{"formula": "ScCrAs2", "sg": "R-3m", "xc": "r2SCAN meta-GGA", "mean Bader charge (Sc) [e]": 1.65, "mean Bader charge (Cr) [e]": 1.06, "mean Bader charge (As) [e]": -1.35}
{"formula": "NiIrGe", "sg": "Pnma", "xc": "r2SCAN meta-GGA", "mean Bader charge (Ni) [e]": 0.17, "mean Bader charge (Ir) [e]": -0.75, "mean Bader charge (Ge) [e]": 0.57}
{"formula": "CaPdSn4", "sg": "Cmmm", "xc": "r2SCAN meta-GGA", "mean Bader charge (Ca) [e]": 1.36, "mean Bader charge (Pd) [e]": -0.74, "mean Bader charge (Sn) [e]": -0.15}
{"formula": "alpha-MnTe", "sg": "P63/mmc", "xc": "r2SCAN+rVV10", "mean Bader charge (Mn) [e]": 1.00, "mean Bader charge (Te) [e]": -1.00}
{"formula": "Pd2SbTe", "sg": "P-6m2", "xc": "r2SCAN meta-GGA", "mean Bader charge (Pd) [e]": -0.26, "mean Bader charge (Sb) [e]": 0.50, "mean Bader charge (Te) [e]": 0.02}
{"formula": "CoGa4Al", "sg": "I4/mcm", "xc": "r2SCAN meta-GGA", "mean Bader charge (Co) [e]": -1.44, "mean Bader charge (Ga) [e]": -0.06, "mean Bader charge (Al) [e]": 1.68}
{"formula": "CaVF6", "sg": "P-1", "xc": "r2SCAN+U", "mean Bader charge (Ca) [e]": 1.73, "mean Bader charge (V) [e]": 2.47, "mean Bader charge (F) [e]": -0.70}
{"formula": "boehmite (AlO(OH))", "sg": "Cmc21", "xc": "r2SCAN+rVV10", "mean Bader charge (Al) [e]": 2.59, "mean Bader charge (O) [e]": -1.62, "mean Bader charge (H) [e]": 0.64}
{"formula": "Pd4Cu3Sb2", "sg": "C2/m", "xc": "r2SCAN meta-GGA", "mean Bader charge (Pd) [e]": -0.34, "mean Bader charge (Cu) [e]": 0.18, "mean Bader charge (Sb) [e]": 0.40}
{"formula": "BaInSn4", "sg": "F-43m", "xc": "r2SCAN meta-GGA", "mean Bader charge (Ba) [e]": 1.21, "mean Bader charge (In) [e]": 0.11, "mean Bader charge (Sn) [e]": -0.33}
{"formula": "K4Pa3NpN8", "sg": "R-3m", "xc": "r2SCAN meta-GGA", "mean Bader charge (K) [e]": 0.77, "mean Bader charge (Pa) [e]": 2.51, "mean Bader charge (Np) [e]": 2.24, "mean Bader charge (N) [e]": -1.61}
{"formula": "Ba2CaAu4Ga3", "sg": "P-4m2", "xc": "r2SCAN meta-GGA", "mean Bader charge (Ba) [e]": 1.29, "mean Bader charge (Ca) [e]": 1.34, "mean Bader charge (Au) [e]": -1.09, "mean Bader charge (Ga) [e]": 0.15}
{"formula": "YI2F", "sg": "Immm", "xc": "r2SCAN+rVV10", "mean Bader charge (Y) [e]": 2.15, "mean Bader charge (I) [e]": -0.66, "mean Bader charge (F) [e]": -0.82}
{"formula": "ZnSn4", "sg": "I4/mmm", "xc": "r2SCAN meta-GGA", "mean Bader charge (Zn) [e]": 0.00, "mean Bader charge (Sn) [e]": 0.00}
{"formula": "CsNa2Cl3·2H2O", "sg": "C2/c", "xc": "r2SCAN meta-GGA", "mean Bader charge (Cs) [e]": 0.87, "mean Bader charge (Na) [e]": 0.89, "mean Bader charge (O) [e]": -1.27, "mean Bader charge (H) [e]": 0.60, "mean Bader charge (Cl) [e]": -0.84}
{"formula": "NaCuCrCl6", "sg": "C2", "xc": "r2SCAN+U", "mean Bader charge (Na) [e]": 0.90, "mean Bader charge (Cu) [e]": 1.05, "mean Bader charge (Cr) [e]": 1.68, "mean Bader charge (Cl) [e]": -0.60}
{"formula": "C2H9CoNO7P2", "sg": "P-1", "xc": "r2SCAN+U+rVV10", "mean Bader charge (N) [e]": -1.23, "mean Bader charge (H) [e]": 0.39, "mean Bader charge (Co) [e]": 1.50, "mean Bader charge (C) [e]": -0.37, "mean Bader charge (P) [e]": 3.64, "mean Bader charge (O) [e]": -1.47}
{"formula": "Sr6Rh2Sn", "sg": "Immm", "xc": "r2SCAN meta-GGA", "mean Bader charge (Sr) [e]": 1.12, "mean Bader charge (Rh) [e]": -1.88, "mean Bader charge (Sn) [e]": -2.33}
{"formula": "Cs3AgF6", "sg": "I4/mmm", "xc": "r2SCAN meta-GGA", "mean Bader charge (Cs) [e]": 0.92, "mean Bader charge (Ag) [e]": 1.52, "mean Bader charge (F) [e]": -0.71}
{"formula": "BaSrCa2Pd", "sg": "P4/mmm", "xc": "r2SCAN meta-GGA", "mean Bader charge (Ba) [e]": 0.84, "mean Bader charge (Sr) [e]": -0.04, "mean Bader charge (Ca) [e]": 0.91, "mean Bader charge (Pd) [e]": -2.62}
{"formula": "ScMo2B2", "sg": "P4/mbm", "xc": "r2SCAN meta-GGA", "mean Bader charge (Sc) [e]": 1.37, "mean Bader charge (Mo) [e]": 0.33, "mean Bader charge (B) [e]": -1.02}
{"formula": "CaZrIr4Si4", "sg": "P4/mmm", "xc": "r2SCAN meta-GGA", "mean Bader charge (Ca) [e]": 1.41, "mean Bader charge (Zr) [e]": 1.76, "mean Bader charge (Ir) [e]": -1.65, "mean Bader charge (Si) [e]": 0.86}
{"formula": "C18H20N4O8", "sg": "P-1", "xc": "r2SCAN+rVV10", "mean Bader charge (C) [e]": 0.30, "mean Bader charge (H) [e]": 0.16, "mean Bader charge (O) [e]": -0.84, "mean Bader charge (N) [e]": -0.49}
{"formula": "Mg6NiSn", "sg": "P42cm", "xc": "r2SCAN meta-GGA", "mean Bader charge (Mg) [e]": 1.21, "mean Bader charge (Ni) [e]": -4.46, "mean Bader charge (Sn) [e]": -2.81}